Na2GeO3 (sodium germanate) (space group C2/m) | r²SCAN | modulus of rigidity: 78 GPa | tensile modulus: 191 GPa
SrB2O3F2 (space group P2_1/c) | r²SCAN | modulus of rigidity: 63 GPa | tensile modulus: 156 GPa
Ir15Ga16 (space group Fm-3m) | r²SCAN | modulus of rigidity: 80 GPa | tensile modulus: 215 GPa
Ta2OsB2 (space group Pmmn) | GGA-PBEsol | modulus of rigidity: 176 GPa | tensile modulus: 445 GPa